| Compound | Space group | Case | Theory | Remark | Result |
|---|---|---|---|---|---|
| low-density non-crystalline InGaZnO<sub>4</sub> (mass density 4.75 g/cm³) | - | Ga atom (bonded to 4 O; 3.64 Å from the defect) at an O vacancy holding one H (charge -1; as H on metal; the missing O was bonded to 2 In and 1 Zn; nearest metals In at 2.1 Å, In at 2.1 Å, Zn at 2.2 Å, Zn at 2.7 Å and Zn at 3.6 Å) | HSE06 on r2SCAN geometries | such values missed their lab check; a learned potential made the glass; metals trap two of the electrons, and in HSE06 such forms are almost never as stable as charge +1 | nuclear quadrupole coupling constant C_Q of ⁷¹Ga 16.9 MHz |
| the aqueous conversion of [Ni(S2O3)(H2O)5] (octahedral, triplet, ligand bound by 1 S) to [Ni(S2O3)(H2O)4] (octahedral, triplet, ligand bound by 1 S and 1 sulfuryl O) | - | balanced by liquid water; ligand, in any protonation state: thiosulfate | PBE0-D3(BJ)/SMD//B3LYP-D4 with no outer waters | not checked against measurements | ΔG°(25 °C) 4.2 kJ/mol |
| the gas-phase dissociation IrHF2⁺ → IrF2⁺ + H | - | - | ωB97M-V//ωB97X-D3(BJ) | not checked against measurements | ΔE<sub>diss</sub>(0 K) 2.90 eV |
| chlorine-covered germanium (001) 2×1 surface | - | reaction GeH2(g) + Cl* → GeH2Cl* (insertion in a surface bond) at a surface Ge atom, 2.56 nm² simulation cell | HSE06-D3(BJ)//r2SCAN+rVV10 | not checked against measurements; a barrierless path may exist; a lower path may exist | energy barrier measured from the adsorbed state 0.02 eV; E<sub>TS</sub> − E(separated reactants) -0.71 eV; activation energy of the reverse reaction 1.69 eV; energetic span δE, max(E<sub>j</sub> − E<sub>i</sub>) with state j after state i 0.03 eV |
| reorganized form of the bare monoclinic HfO<sub>2</sub> (001) facet after HCl adsorption to a coverage of 5.7 nm⁻² | - | in-plane supercell area: 1.05 nm2 | r2SCAN+rVV10 | a rebuilt layer, which a real surface needn't reach | vacuum-referenced VBM of the slab's upper half -7.57 eV; LUMO level of the upper half of the slab relative to vacuum -3.25 eV |
| amorphous Si<sub>3</sub>N<sub>4</sub> with surface densities of 4.3 NH<sub>2</sub> and 4.3 NH per nm² | - | MoO2Cl2 adsorbed on a full inhibitor layer of butanoic acid (bound by nPrCOOH + NH2* → C4H7O2* + NH3; 4.3 per nm²), less one molecule per cell,, cell footprint 1.16 nm², gas pressure set to 10 Pa | transition-state theory on r2SCAN+rVV10 | not checked against measurements; one patch of a glass that a learned potential made; the slab has a lower form; with estimated vibrations | log10(θ) at adsorption-desorption equilibrium for the intact molecule, 400 °C, reactions ignored -7.2 |
| CH3C(CH2)N adsorbed on Si-terminated TaSi2(10-12) | - | - | r2SCAN+rVV10//rev-vdW-DF2 | the same calculation in rev-vdW-DF2 missed its lab check; the surface itself rearranges | formation energy relative to CH<sub>4</sub>(g), NH<sub>3</sub>(g) and H<sub>2</sub>(g) 2.04 eV |
| gas-phase ion-pair dissociation e⁻ + S<sub>2</sub>Cl<sub>2</sub> → SSCl⁺ + Cl⁻ + e⁻ | - | parent molecule: disulfur dichloride | r2SCAN-D4//ωB97X-D3(BJ) | not checked against measurements | minimum energy thermochemically required for the reaction at 0 K 7.71 eV |
| clean NiSi(010) surface (indexed in Pnma with b as the shortest axis) | - | F atom (in FSi; bonded to Si) of reacted SiF2 (split into FSi (on Ni and Si) and F (on Si)), coverage 0.89 × 10¹⁴ cm⁻² | RPBE ΔSCF on r2SCAN+rVV10 geometries | its lab check passed, but had no case like this; the thin slab distorts; the surface is metastable, as it has a lower form; other products may be lower | F 1s core-electron binding energy (CEBE) from E<sub>F</sub> on a scale anchored to one measured line 685.00 eV |
| a rearranged form of amorphous Al2O3 with OH, after replacing 1.8 OH per nm² by Br | - | 1.11 nm² cell | r2SCAN+rVV10 | a rebuilt layer, which a real surface needn't reach; one patch of a glass that a learned potential made | average Bader charge, before surface modification, on surface Al atoms that receive 1 added Br 2.58 e; post-modification mean Bader charge of surface Al bound to 1 added Br 2.55 e; avg. Al-O back bond length, surface before modification, intact bonds, surface Al with 1 added Br 1.795 Å; average length of the unbroken Al–O back bonds after surface modification, for surface Al atoms with 1 added Br attached 1.848 Å |
| an isolated pair of neutral Zn and Mo atoms | - | lowest electronic state found, head-on collision, by centre-of-mass energy | scalar-relativistic LDA | not checked against measurements | minimum interatomic separation R<sub>min</sub> in a collision at 1 eV 2.029 Å; minimum interatomic separation R<sub>min</sub> in a collision at 3 eV 1.858 Å; minimum interatomic separation R<sub>min</sub> in a collision at 10 eV 1.596 Å; minimum interatomic separation R<sub>min</sub> in a collision at 30 eV 1.335 Å; minimum interatomic separation R<sub>min</sub> in a collision at 100 eV 1.059 Å; minimum interatomic separation R<sub>min</sub> in a collision at 300 eV 0.823 Å |
| w-Ga<sub>0.75</sub>Sc<sub>0.25</sub>N:Al with Al at 50% of cation sites | - | relaxed lattice parameters and positions (zero stress), one Al<sub>24</sub>Sc<sub>12</sub>Ga<sub>12</sub>N<sub>48</sub> SQS, no configurational averaging | r2SCAN+rVV10 | - | CN_eff(N) 3.8; average first-shell bond length of N 1.945 Å |
| •N=Si2 center near the interface of Si<sub>2</sub>N<sub>2</sub>O on Si(001) | - | 0.4 Å into the a-Si<sub>2</sub>N<sub>2</sub>O from interface 1 | TASK | one site in one model; the defect moves or rebonds away from this site; the same calculation in HSE06 missed its lab check | E<sub>t</sub> − E<sub>v</sub> (+1/0), Si 0.33 eV |
| isolated neutral Fe–Tl diatomic system | - | lowest-energy electronic solution found, vs. two non-interacting atoms | scalar-relativistic MP2 | not checked against measurements | V(r = 0.35 Å) 7559.1 eV; V(r = 0.8 Å) 461.6 eV |
| lone Al adatom at a step of Cu(100) whose edge runs along a close-packed row | - | - | r2SCAN+rVV10 | this method missed its lab check on barriers | E<sub>d</sub> on the upper terrace (hop mechanism) 0.559 eV; step-edge diffusion barrier (hopping along the step's foot) 0.356 eV; step-descent barrier by hopping, from the upper step edge 0.761 eV; Ehrlich–Schwoebel barrier for hopping (step-descent saddle energy minus terrace saddle energy) 0.293 eV; downhill exchange barrier at the step, from the upper edge 0.401 eV; E<sub>ES</sub> (exchange), descent saddle relative to terrace saddle -0.067 eV |
| aqueous Si–Ge scission in a SiH<sub>2</sub>(GeH<sub>3</sub>)-GeH<sub>3</sub> cluster used to model SiGe (H2O as the attacking species, F⁻ as the assisting anion) | - | 3 extra explicit H2O, [etchant] = 1 M, direct route, no adduct | LC-ωPBE-D3(BJ)/SMD//B3LYP-D4 | this method missed its lab check | Gibbs free energy of association of the separated reactants into the reactant complex at 25 °C 29.5 kJ/mol; Gibbs free energy of the intermediate (bond cleaved, new group on the central atom) relative to the separated reactants at 25 °C 93.6 kJ/mol; ΔG(separated reactants → TS2) at 25 °C (H transfer) 102.5 kJ/mol; free energy of the product complex with respect to the isolated reactants at 25 °C -28.3 kJ/mol |
| hydrogen-passivated silicon (110) surface outside the reaction site | - | reaction In(CH3)3(g) → In(CH3)2* + CH3* (dissociative adsorption) at two bonded surface atoms (bare Si and bare Si), 1.25 nm² simulation cell | r2SCAN+rVV10 | - | d_In-Si (new bond, final state) 2.63 Å; d_C-Si (new bond, final state) 1.89 Å |
| gaseous Mg(OH)(OMe)⁺ | - | doublet, cation of: hydroxo(methoxo)magnesium | ωB97X-D3(BJ) | - | q<sub>Hirshfeld</sub>(Mg) 0.99 e; Hirshfeld partial charge of the OH fragment -0.33 e; Hirshfeld partial charge on the methoxido ligand 0.34 e; Mg Hirshfeld spin population 0.02; unpaired spin population on the hydroxyl ligand from Hirshfeld analysis 0.00; Hirshfeld spin population on the methoxy ligand 0.98 |
| clean TiN (100) facet | - | reaction Ru(EtCp)(dmpd) → Ru(dmpd)* + EtCp* (Ru(EtCp)(dmpd) = (2,4-dimethylpentadienyl)(ethylcyclopentadienyl)ruthenium) at a full inhibitor layer of butanethiol (bound by BuSH → C4H9S* + ½ H2; 5.6 per nm²), less one molecule per cell,, cell footprint 1.78 nm², gas pressure set to 10 Pa | transition-state theory on optB88-vdW//r2SCAN+rVV10 | not checked against measurements; from a constrained structure, not a true saddle; its electronic state is in doubt; the final products' energy is unknown; the reference layer relaxed to a lower form; with estimated vibrations | log10(r<sub>net</sub> / s⁻¹) per site at 150 °C, competing reactions neglected -69.0; log10(r<sub>net</sub> / s⁻¹) per site at 250 °C, competing reactions neglected -56.1; log10(r<sub>net</sub> / s⁻¹) per site at 350 °C, competing reactions neglected -47.2 |
| GaN(0001):H | - | reaction SiH2(g) + H* → SiH3* (insertion in a surface bond) at a surface Ga atom, H coverage of 3/4 monolayer, surface supercell of 1.05 nm² | rev-vdW-DF2//r2SCAN+rVV10 | not checked against measurements; a structure isn't fully relaxed | ΔE<sub>ads</sub> before reaction (negative if bound) -1.74 eV; energy of the product relative to the separated reactants -2.72 eV |
| one additional H atom incorporated in an amorphous Ti<sub>37</sub>Al<sub>27</sub>C<sub>36</sub> matrix | - | not ZPE-corrected, lowest-energy site of one cell, surrounding Ti atoms at 1.92, 1.99, 2.03 and 2.22 Å | PBEsol on rescaled r2SCAN geometries | not checked against measurements; a learned potential made the glass | energy change per atom on dissolving from H<sub>2</sub> gas into the most stable site -0.36 eV |
| bimolecular surface reaction of RuF5 and Si(CH3)3 adsorbates to RuF4 and SiF(CH3)3 adsorbates on the (0001) face of ruthenium | - | - | r2SCAN+rVV10//rev-vdW-DF2 | this method puts whole depositions too far uphill | reaction energy for separately adsorbed reactants and products -0.48 eV |
| cubic scandia | Ia-3 | interstitial Cl atom, μ<sub>i</sub> = μ<sub>i</sub>(pure element) for every species | HSE06 hybrid DFT | a lower state may be missing; not checked against measurements | defect formation energy with E<sub>F</sub> halfway between the VBM and CBM 3.44 eV; ground-state defect charge for E<sub>F</sub> − E<sub>V</sub> = E<sub>g</sub>/2 -1 e; ΔE<sub>f</sub>(q = +3) with the Fermi energy at the VBM 0.67 eV; ΔE<sub>f</sub>(q = +1) with the Fermi energy at the VBM 2.50 eV; ΔE<sub>f</sub>(q = -1) with the Fermi energy at the VBM 6.29 eV |
| perovskite CaTiO<sub>3</sub> with 1 Ca replaced by Y and 1 Ti by Al in a supercell of 8 formula units | - | SG P1, 1 SQS cell, unstressed, pc axes a ≤ b ≤ c | r2SCAN+rVV10 | not checked against measurements; the cell is polar, so this may be a frozen ferroelectric's response; includes local shifts around the defects | ionic polarization calculated from formal charges 5.8 μC cm⁻² |
| HfSi | Pnma | (101) surface, outer planes as cut: Hf/HfSi/Si/Si at depths of 0.0/1.1/1.5/2.3 Å, axes: 6.9 × 3.8 × 5.2 Å | optB88-vdW//rev-vdW-DF2 | not checked against measurements | surface energy σ 2.45 J/m² |
| hydrogen interstitial near the heterointerface of an amorphous Al<sub>2</sub>O<sub>3</sub> film on amorphous SiO<sub>2</sub> | - | distance to interface 1 = 5.1 Å, in a-SiO<sub>2</sub>, CN(O) = 1 at q = +1, CN(Si) = 1 at q = -1 | TASK | one site in one model; a metastable level in HSE06; its depth differs with its charge; the same calculation in HSE06 missed its lab check | E(+1/0) − E<sub>V</sub>, with E<sub>V</sub> of amorphous Al<sub>2</sub>O<sub>3</sub> 4.05 eV; E(0/-1) − E<sub>V</sub>, with E<sub>V</sub> of amorphous Al<sub>2</sub>O<sub>3</sub> 1.25 eV |
| amorphous indium gallium zinc oxide with an atomic ratio of In:Ga:Zn = 3:1:1 | - | O atom (bonded to 3 In and 1 Zn; 2.93 Å from the defect) at an O vacancy holding one H (charge +1; as H on metal; the missing O was bonded to 2 In and 1 Ga; nearest metals Ga at 1.6 Å, In at 2.2 Å, In at 2.6 Å, In at 3.2 Å and In at 3.6 Å) | r2SCAN meta-GGA | such values missed their lab check; a learned potential made the glass; the sign means little, as η is near 1 | C_Q (e²qQ/h) of ¹⁷O 2.31 MHz; quadrupole asymmetry parameter η 0.99 |
| isolated neutral Br–Hf diatomic system | - | lowest-energy electronic solution found, vs. two non-interacting atoms | scalar-relativistic PBE0 | not checked against measurements; lacks spin-orbit coupling, which matters here | V(r = 1.1 Å) 130.3 eV; V(r = 1.2 Å) 85.32 eV; V(r = 1.3 Å) 56.04 eV; V(r = 1.4 Å) 36.01 eV; V(r = 1.5 Å) 22.47 eV; V(r = 1.6 Å) 13.28 eV |
| SiBrI* → SiI* + Br* on the Si-terminated (10-11) surface of hexagonal MoSi<sub>2</sub> | - | - | RPBE//rev-vdW-DF2 | the surface itself rearranges | activation energy from the adsorbed reactant 0.15 eV |
| N<sub>2</sub>* → 2 N* on CN-precovered Mo(110) (5.3 CN/nm²) | - | periodic surface cell of 1.12 square nanometres | harmonic transition-state theory on r2SCAN+rVV10//rev-vdW-DF2 | the same calculation in rev-vdW-DF2 missed its lab check on clean surfaces' barriers; the layer rearranges into a higher form than its reference, and a lower one may exist; any barrier to entering the layer is left out | log10(reaction probability per collision from the gas) at 300 °C, site blocking by the layer ignored -3.4 |
| β-nickel monoaluminide | - | Mn dopant on an Al site | r2SCAN meta-GGA | not checked against measurements | V<sub>rel</sub> 1.1 Å^3; on-site magnetic moment of the solute 3.7 Bohr magnetons; ΔM<sub>tot</sub> (defective minus pristine cell) 4.7 Bohr magnetons; biaxial strain coefficient of the formation energy, (001) plane, tensile strain positive -9 meV/%; strain coefficient of the formation energy for uniaxial stress along [100], tension positive -3 meV/% |
| gaseous tetramethoxozirconium (Zr(OMe)4) | - | Zr atom (bonded to 4 O), single molecule in vacuum | r2SCAN+rVV10 | - | Zr-O bond distance 1.93 Å |